Calculated properties

According to DFT-r2SCAN, a (1 1 0) slab of Pb<sub>2</sub>SnSe<sub>2</sub>Te (I4/mmm) (9.2 Å film) has a valence band maximum below the vacuum level of 3.99 eV.